Computed values

GGA-PBEsol predicts that a (010) film of LuYO4 (about 7 Å thick (on the ordered crystal's own axes), with Dy for the outermost Lu) has an ionisation energy of 3.29 eV.